Simulation summary

RhAl (B2) at Al richness 0.8 | PBE surface energies in the Wulff construction | share of the leading facets 57.2 %